Calculated properties

Q: What does r2SCAN+rVV10+SOC give for Cl1 F4 N1 Pb4 (Cm) (remark: doubtful: it includes the strain energy of another functional's geometry)?
A: The enthalpy of formation is -1.45 eV per atom.

Task: estimate the LDA result for Ga3 In3 P1 Sb5 (Cm) (remark: doubtful: it includes the strain energy of another functional's geometry).
Answer: enthalpy of formation -0.10 eV per atom

Task: estimate the r²SCAN result for Cs2 Pb1 Te3 (Cmcm) (remark: doubtful: it includes the strain energy of another functional's geometry).
Answer: enthalpy of formation -0.82 eV per atom

Q: What does WC give for In1 Sb6 Sc2 Y3 (P3m1) (remark: doubtful: it includes the strain energy of another functional's geometry)?
A: The enthalpy of formation is -0.88 eV per atom.